Formula, Space group, System, Theory, Remark, Calculated band gap [eV]
ordered MgSn2TeS0.5Se1.5, Cm, -, HSEsol, "doubtful: the k-points may have missed a band edge, or a crossing of bands", 0.23
B4N2AsP, Pm, at 1.5 GPa, HSE06, doubtful, 0.53